DFT results

| Formula | Space group | Case | Theory | Remark | ¹³C isotropic hyperfine parameter a_iso [MHz] | ¹³C anisotropic hyperfine parameter b (A∥ = a + 2b) [MHz] |
|---|---|---|---|---|---|---|
| 4H-SiC | P63mc | interstitial O next to interstitial O, 4H polytype, charge +1, spin 1/2, about Cs symmetry, nucleus: C with 4 Si at 1.87 to 1.90 Å, 2.93 Å from the atom with the most spin, mean of 2 alike | r2SCAN on HSE06 geometries | this charge is never the stable one; in a test radical the isotropic part was over 25% off the all-electron value | 14.6 | 2.77 |